First-principles data

Ba$_6$NiPd (P$\bar{3}$1c) by r2SCAN -> magnetisation μ$_{0M}$ 0.014 T, spin polarization at the Fermi level -14 %
Sr$_3$Zn$_2$Sn$_4$ (C2/m) by r2SCAN -> Fermi-level density of states 0.24 per eV per atom